Calculations on BaRe2O8 (barium perrhenate) (No. 119) with r2SCAN yield a mass density of 4.63 g/cm³, an energy above the convex hull of competing phases of 60 meV/atom and a cohesive energy of 5.77 eV atom⁻¹. As measured, BaRe2O8 (phase not stated) has a density of 5.91 g/cm³.